Computed values

Compound	System	Theory	Remark	Segregation energy relative to a substitutional site in bulk Si (negative = favorable segregation) [eV]
Au substituting for Si at the Σ7 (321)[-111] symmetric tilt grain boundary in diamond-cubic Si	substituting for Si 1.3 Å from the boundary plane, charge 0, one solute atom per 1.66 nm²	r2SCAN	not checked against measurements	-0.94